Formula & Theory & Remark & Carbon-fluorine distance in the activated complex (bond being broken) [Å] & Imaginary frequency of the transition state (magnitude, rigid slab) [cm⁻¹] & net Bader charge of the adsorbate at the transition state [e] & E_ZPE(TS) − E_ZPE(IS) [eV] \\
\hline
the reaction CH3F* → CH3* + F* on Si-terminated ZrSi2(021) (axes c < a < b) & rev-vdW-DF2 & a structure isn't fully relaxed & 1.88 & 366 & -0.44 & -0.12 \\